DFT results

The (100) face of InAl2Sb3 (space group I-4m2) (6.7 Å film) was studied in r²SCAN+D4 (remark: doubtful: it includes the strain energy of another functional's geometry), where its specific surface energy equals 0.68 J/m^2.
An Al atom occupying a Ga lattice site (AlGa) in GaBAs2 (space group R3m) (1 in 7) was studied in rev-vdW-DF2 (remark: doubtful: the cell isn't fully relaxed), where its substitution energy E_sub equals -0.38 eV.
AlIn3P4 (space group P-43m) was studied in MS2 (remark: doubtful: it includes the strain energy of another functional's geometry), where its formation enthalpy equals -0.37 eV atom⁻¹.
The (0001) face of Lu (lutetium) (space group P63/mmc) (16.1 Å film) was studied in r²SCAN+D3(BJ), where its average DOS within approximately ±0.2 eV of the Fermi level equals 1.987 states/eV per atom.
An ultrathin sheet of Ga3SeS2 (space group C2/m) (2 layers) was studied in r²SCAN+rVV10, where its energy of cleavage equals 0.26 J/m^2.
Within r²SCAN+D3(BJ), Hf3ZrS5Se3 (space group Cm) is found to have a V/N of 23.6 Å3/atom.
Within DFT-PBEsol, a neutral N vacancy (VN) in wurtzite boron nitride (48-atom cell) is found to have a calculated largest energy gap near the Fermi level of 3.596 eV and a calculated energy gap between occupied and unoccupied states of 0.154 eV. In experiments on undoped BN (phase not stated), the band gap is 6.4 eV (300 K, indirect).
Within DFT (r2SCAN), the (010) face of Si5C2Ge3 (space group Cm) (5.3 Å film) (remark: doubtful: it includes the strain energy of another functional's geometry) is found to have a specific surface energy of 1.13 J/m^2.